According to r2SCAN, an O atom (neighbours Zn at 1.93 Å (which has 4 O), Zn at 1.97 Å (4 O), Zn at 2.00 Å (4 O), Zn at 2.01 Å (5 O); 3.9 Å from the defect) at an O vacancy holding one H (charge -1; as H on metal; the missing O was bonded to 1 In, 2 Ga and 1 Zn; nearest metals Ga at 1.8 Å, In at 2.5 Å, Ga at 2.5 Å, Zn at 2.7 Å and Zn at 2.9 Å) in low-density amorphous InGaZnO4 (5.53 g/cm³) (remark: such values missed their lab check; a learned potential made the glass; it may ionize in a larger cell; metals trap two of the electrons, and in HSE06 such forms are almost never as stable as charge +1; includes a lasting rearrangement of the glass; the sign means little, as η is near 1) has a ¹⁷O quadrupolar coupling constant C_Q of -1.77 MHz and an asymmetry parameter of the nuclear quadrupole interaction of 0.84.

According to binary-encounter-Bethe (BEB) theory on Hartree-Fock orbitals with an ωB97M-V threshold, gaseous SnMe2Cl2 (name: dichlorodimethyltin) (remark: not checked against measurements) has a Maxwellian EII rate coefficient at kT_e = 2 eV of 2.6e-16 m³/s, a Maxwellian EII rate coefficient at kT_e = 3 eV of 2.5e-15 m³/s, a Maxwellian EII rate coefficient at kT_e = 5 eV of 1.9e-14 m³/s and a Maxwellian EII rate coefficient at kT_e = 10 eV of 1.1e-13 m³/s.

At the r²SCAN on HSE06 geometries level, Fe on Ga's site in wurtzite GaN (space group P63mc) (charge -1, spin 2, about Cs symmetry, nucleus: Ga with 4 N at 1.90 to 1.96 Å, 3.19 Å from the atom with the most spin, mean of 2 alike) (remark: the isotropic part lacks core polarization; in a test radical the isotropic part was over 25% off the all-electron value) shows an isotropic hf interaction constant a of ⁶⁹Ga of 2.07 MHz and a dipolar hyperfine coupling T(⁶⁹Ga) (A∥ = A_iso + 2T) of 0.47 MHz.

According to r²SCAN+rVV10//rev-vdW-DF2, the reaction MoCl4(g) + 3/2 Si2H6(g) → MoSi2(s) + SiCl4(g) + 9/2 H2(g) (remark: this method missed its lab check, putting depositions too far uphill) has an electronic energy change of the reaction, ΔE of -4.52 eV, a reaction free energy at 200 °C with each gas at 1 bar of -5.74 eV, a reaction free energy at 300 °C with each gas at 1 bar of -5.96 eV and a reaction free energy at 400 °C with each gas at 1 bar of -6.19 eV.

According to rev-vdW-DF2, Rh(211): cyclo[CCCH2CHCCHCHCH2]* → cyclo[CCCH2CHCCCHCH2]* + H* (remark: this method missed its lab check) has an ETS − EIS, with the adsorbed reactant as initial state of 0.27 eV.

According to HSE06, gold at an interstitial site (Au_i) in 4H-carborundum (space group P63mc, hexagonal) (ground-state configuration along the migration path) (remark: a rival form or path lies close; not checked against measurements) has a lowest eigenvalue of the elastic dipole tensor in charge state -1, with the Fermi level at the VBM (positive for lattice expansion) of 24.9 eV, a second-largest principal value of the elastic dipole tensor Pij at q = -1 with the Fermi level at the valence band edge (positive sign for expansion) of 25.0 eV and a P1 in the -1 charge state for EF = Ev (elastic dipole principal values ordered P1 ≥ P2 ≥ P3, positive for dilatation of the crystal) of 41.3 eV.

According to PBEsol + Landauer transport, the (31-41) twin grain boundary in hcp titanium (remark: the same calculation in r2SCAN missed its lab check; may depend on the cell's size; its magnetic state is unsure) has a specific resistance, ↑ spin channel only of 5.42 fΩ m² and a RA_↓ of 5.42 fΩ m².

According to rev-vdW-DF2, Si2Cl6 on Ni-terminated δ-Ni2Si(100), axes b < a < c (remark: this method missed its lab check) has a binding energy to the surface (negative if bound) of -1.10 eV and a ΔE_form with HCl, SiH4 and H2 gases as the energy reference of -5.85 eV.

At the HSE06 level, sodium at an interstitial site (Na_i) in tetragonal zirconium(IV) oxide shows a closest sodium–oxygen distance, charge state +1 of 2.17 Å and a closest sodium–oxygen distance, charge state 0 of 2.18 Å.

At the r²SCAN+rVV10 level, a C atom (bonded to 2 O and C) of intact adsorbed acetic acid on (2×2)-O/Ru(0001) (0.25 ML, hcp hollow) (at a coverage of 0.99/nm²) shows a shortest C–O bond of 1.24 Å, a largest bonded C–O distance of 1.30 Å, a d(C–C) of 1.49 Å and a height above the topmost non-hydrogen atom of the adsorbate-free surface of 2.0 Å.

At the B3LYP-D4/C-PCM level, the first transition state in the aqueous cleavage of the Si-Cl bond of Si(OSiH3)2(OH)-Cl (a cluster model of SiO2 with leftover Cl) by water (3 further explicit waters, in pure water, associative path; at this point: Si-O forms) shows a length of the Si–Cl bond to the leaving group of 2.183 Å, an imag. freq. (abs. value) of 118 cm⁻¹, a silicon–oxygen separation along the forming bond of 2.236 Å and an entering group–reaction centre–leaving group angle of 177 deg.

According to rev-vdW-DF2//r²SCAN+rVV10, the reaction O-H* + HfCp(OMe)3 → O-Hf(OMe)3* + CpH (HfCp(OMe)3 = (cyclopentadienyl)trimethoxohafnium) on amorphous SiO2 with 4.1×10¹⁴ OH/cm² (supercell area of 1.45 nm²) (remark: r2SCAN+rVV10 missed its lab check on barriers; one patch of a glass that a learned potential made; the adsorbed and transition states count from slightly different forms of the surface; the reference surface relaxed to a lower form; the slab has a lower form) has a transition-state energy relative to the adsorbed state of 1.20 eV.

At the PBE0-D3(BJ)//ωB97X-D3(BJ) level, the gas-phase dissociative ionization e⁻ + Ru(EtCp)Me(CO) → RuMe(CO) + EtCp⁺ + 2 e⁻ (remark: not checked against measurements; a ground state's spin is unsure) shows a 0 K thermochemical limit for the reaction of 11.49 eV.

At the B2GP-PLYP-D3(BJ)//ωB97X-D3(BJ) level, the gas-phase dissociative ionization e⁻ + ZnMe(tBu) → Zn(tBu)⁺ + CH3 + 2 e⁻ (remark: not checked against measurements) shows a 0 K thermochemical limit for the reaction of 9.40 eV.

According to PBEsol, GaN in the NaCl (B1) structure containing 4.17% zinc and 4.17% zirconium on the metal sites (relaxed lattice parameters and positions (zero stress), one Ga44Zn2Zr2N48 SQS, no configurational averaging) (remark: not checked against measurements) has a cell length a of 4.246 Å.

At the LAK ΔSCF on r²SCAN geometries level, a Zn atom (neighbours O at 1.97, 1.97 and 2.03 Å; H at 1.65 Å; nearest metal In at 2.93 Å; 1.65 Å from the defect) at interstitial H (charge -1; as H on metal; nearest metals Zn at 1.6 Å, In at 1.9 Å, In at 2.9 Å, Zn at 3.1 Å and In at 3.5 Å) in amorphous In-Zn oxide (In:Zn = 5:1) (remark: not checked against measurements; a learned potential made the glass; usually not the lowest form at this charge; without the cell's charged background, about 0.2 eV higher per unit of positive charge) shows a Zn 2p chemical shift in binding energy, referenced to the average of all Zn sites in the defect-free film of 0.10 eV.

According to r²SCAN+rVV10, a pseudomorphic Co overlayer on Au(111) (θ = 3 ML) has an electron work function of 4.13 eV, a d_min between first-ML atoms and substrate Au of 2.67 Å, a net Bader charge per atom of the first layer of 0.25 e, an unsigned Hirshfeld spin moment per atom in the outermost layer of 2.08 μ_B and a d-band center (εd) of the topmost layer relative to EF of -1.84 eV.

At the optB88-vdW//PBE0-D3(BJ) level, the gas-phase reaction SiCl3N(C(CH3)(NCH(CH3)2))(CH(CH3)2) → SiCl3N(C(CH3)(NCH(CH3)2))(CHCH3) + CH3 (remark: not checked against measurements) shows a ΔHr(T = 298 K) of 291.9 kJ/mol.

At the r2SCAN level, an In atom (with a share of the trapped electrons; neighbours O at 2.18, 2.26, 2.35 and 2.46 Å; nearest metal Zn at 2.60 Å; 4.01 Å from the defect) at interstitial H (charge -1; as a hydroxyl; nearest metals In at 2.5 Å, Zn at 2.5 Å, In at 2.6 Å, In at 2.6 Å and Zn at 2.7 Å) in amorphous indium gallium zinc oxide with an atomic ratio of In:Ga:Zn = 2:1:1 (remark: not checked against measurements; a learned potential made the glass; metals trap two of the electrons, and in HSE06 such forms are almost never as stable as charge +1; without the cell's charged background, about 0.2 eV higher per unit of positive charge; with the core hole its sign may differ) shows an initial-state In 1s core-level binding energy shift relative to the In average in the defect-free film of 0.34 eV and an initial-state indium 1s core-electron binding energy minus that of the same atom without the defect of -0.02 eV.

At the rev-vdW-DF2 level, a bilayer of H-MoSTe (S-Mo-Te from the bottom) on MoSe2 in AbA AcA stacking (stacking sequence read from the bottom up, capital letters denote anions, lattice-matched by strain) (remark: not checked against measurements; sensitive to the choice of valence shells) shows an energy measured from that of the AbA BaB registry of 75.62 meV per unit cell and a spacing of the atomic planes bounding the van der Waals gap of 3.646 Å.

At the r²SCAN+rVV10//rev-vdW-DF2 level, NO adsorbed on Al/Ni-terminated NiAl(110) (remark: the same calculation in rev-vdW-DF2 missed its lab check) shows a binding energy to the surface (negative if bound) of -2.14 eV and a ΔE_form with NH3, H2O and H2 gases as the energy reference of 2.32 eV.

At the transition-state theory on rev-vdW-DF2//r²SCAN+rVV10 level, the reaction C3H9Si* + H2O → C3H10OSi + H* at a full inhibitor layer of (dimethylamino)trimethylsilane (bound by SiMe3(NMe2) + H* → SiC3H9* + C2H7N; 2.7 per nm²) on amorphous MoO3, OH coverage 4.1 nm⁻² (native MoOx model) (supercell area 1.46 nm², p_gas = 10 Pa) (remark: r2SCAN+rVV10 missed its lab check on layers' densities and losses; an approximate top, which may be no true saddle; one patch of a glass that a learned potential made; the loss may only thin the layer; with estimated vibrations) shows a log10 of the site-normalised net rate (s⁻¹) at 150 °C, parallel reactions not considered of -10.3, a log10 of the site-normalised net rate (s⁻¹) at 250 °C, parallel reactions not considered of -8.2, a log10 of the site-normalised net rate (s⁻¹) at 350 °C, parallel reactions not considered of -6.7 and a log10 of the site-normalised net rate (s⁻¹) at 450 °C, parallel reactions not considered of -5.7.

According to HSE06, hafnium substituting for yttrium (HfY) in trigonal yttrium oxide fluoride (remark: spin-orbit coupling matters here, and is left out; less sure for a partly filled d or f shell; a charge may not be stable; the carriers may be the host's own; the host's gap may be too narrow; this method missed its lab check) has a (−1/0) defect level above the top of the valence band of 6.08 eV and a (−1/0) defect level below the bottom of the conduction band of 0.55 eV.

At the LAK level, H on O's site in a stack of monoclinic HfO2(010) between Pt(111) electrodes (1.7 Å from the electrode's outer plane at interface 1, at a site bonded to 2 Hf + 1 Pt, 9.4×10¹³ per cm²) (remark: one site in one model; run without spin; only its sign was checked against measurements) shows an electron barrier shift (positive for an increase in effective work function) of -0.28 eV.

At the ωB97M-V//ωB97X-D3(BJ) level, gaseous PhCN (name: benzonitrile) shows an energy change on structural relaxation of the cation after vertical ionization of -0.13 eV.

At the ωB97M-V/SMD//B3LYP-D4 level, OH⁻ attack on cluster-modeled low-k organosilicate (Si(CH3)3-CH3) in water with Si-C bond rupture (reactants plus 3 explicit H2O, etchant conc. 1 M, direct non-adduct route) (remark: this method missed its lab check) shows a relative Gibbs energy of the pre-reactive complex (25 °C, separated reactants as zero) of 28.5 kJ/mol, a Gibbs energy of the transition state relative to the separated reactants (Si-O forms, Si-C breaks and 2 H transfers, 25 °C) of 171.1 kJ/mol and a Gibbs energy ΔG of the post-reactive complex relative to the reactants at infinite separation (25 °C) of -80.0 kJ/mol.

According to LDA, Pca2₁ Hf0.5Zr0.5O2 with Ge on 3.12% and Ti on 3.12% of the cation sites (zero external stress, one Hf15Zr15GeTiO64 SQS supercell, one domain, index 1 for the long axis and 3 for the polar axis, pointing along P relative to fluorite) (remark: not checked against measurements) has a second-order elastic constant C44 of 86 GPa, a second-order elastic constant C55 of 87 GPa and a second-order elastic constant C66 of 127 GPa.

At the HISS level, trivalent Ge center back-bonded to two Ge atoms and one O atom near the Ge(001)/Al2O3 interface (0.3 Å into the Ge from interface 2, the lower (001) face of Ge against Al2O3, total charge +1, reaction: among the atoms of Ge-H + H in a bond of the channel, a step that breaks Ge-H, Ge-H, Ge-H and O-Al and forms Ge-H, Ge-Ge and O-H) (remark: one path at one site in one model; a more direct path may be much lower; not checked against measurements) shows an energy barrier from the initial state to the transition state of 0.51 eV and an activation energy for the reverse reaction, Ea,r of 2.89 eV.

At the LAK on r²SCAN geometries level, a Ga atom (bonded to 4 O; 3.58 Å from the defect) at interstitial H (charge +1; as a hydroxyl; nearest metals Ga at 2.4 Å, In at 2.5 Å, Ga at 2.5 Å, Zn at 2.6 Å and Ga at 2.9 Å) in amorphous indium gallium zinc oxide with an atomic ratio of In:Ga:Zn = 2:2:1 (remark: such values missed their lab check; a learned potential made the glass) shows a C_Q(⁷¹Ga) of 17.2 MHz.

At the HSE06 on r²SCAN+rVV10 geometries level, GaN in the NaCl (B1) structure containing 8.33% zinc and 8.33% silicon on the metal sites (relaxed lattice parameters and positions (zero stress), one Ga40Zn4Si4N48 SQS, no configurational averaging) (remark: this method missed its lab check) shows a calculated bandgap (counting any defect levels) of 1.98 eV.

According to r²SCAN-D4//ωB97X-D3(BJ), gaseous PMe2(NCO) (name: (isocyanato)dimethylphosphine) (remark: not checked against measurements; the ion is at best metastable; a dipole-bound anion wouldn't show in this basis) has an adiabatic electron affinity (anion is a weakly bound complex of fragments) of 0.11 eV.

At the r²SCAN+rVV10 level, the band of the twist of NH2 bonded to Hf and Si (one mode per cell) at the reacting site after the step N-H* + Hf(NEtMe)4 → N-Hf(NEtMe)3* + HNEtMe on β-Si3N4(0001) surface terminated with 6.0 NH2 and 6.0 NH per nm² (simulation cell of 1.5 nm²) (remark: such values missed their lab check in r2SCAN+rVV10; the product may have lower forms) shows a band position (harmonic approximation) of 944 cm⁻¹.